the second intermediate in the aqueous cleavage of the Si-Si bond of SiH(SiH3)2-SiH3 (a cluster model of silicon) by OH⁻ with N(CH3)4⁺, 3 further explicit waters, etchant at 1 mol/L, its parts already together, associative path; at this point: with the bond broken and a new group on the center by B3LYP-D4/C-PCM -> Si-Si bond distance (bond to the leaving group) 4.103 Å, Si–O distance to the incoming group 1.670 Å, angle subtended at the central atom by the added group and the leaving group 46 degrees